Relaxed structures from a DFT study of the gas-phase protolysis SiH3N(CH3)2 + (CH3)3CNH2 → SiH2(N(CH3)2)(NHC(CH3)3) + H2

They can include metastable forms and fragments. Learned potentials proposed many of the starting structures.

A free molecule (6 C, 18 H, 2 N and 1 Si atoms, singlet), relaxed in ωB97X-D3(BJ):
27
pbc="F F F"
C -1.104 -2.377 1.598
H -0.255 -2.402 2.308
H -1.89 -1.743 2.035
H -1.504 -3.407 1.523
N -0.695 -1.855 0.313
C 0.352 -2.618 -0.334
H 0.637 -2.145 -1.287
H 0.036 -3.658 -0.55
H 1.261 -2.67 0.295
Si -1.518 -0.608 -0.534
H -2.167 -1.086 -1.79
H -2.552 -0.147 0.429
N -0.507 0.649 -1.107
H -0.394 0.726 -2.107
C 0.44 1.476 -0.348
C 1.832 0.823 -0.338
H 2.197 0.679 -1.368
H 1.787 -0.162 0.15
H 2.565 1.446 0.201
C 0.518 2.858 -1.008
H 0.863 2.771 -2.053
H -0.472 3.339 -1.013
H 1.225 3.513 -0.475
C -0.07 1.621 1.09
H -0.135 0.64 1.586
H 0.618 2.249 1.679
H -1.067 2.086 1.105
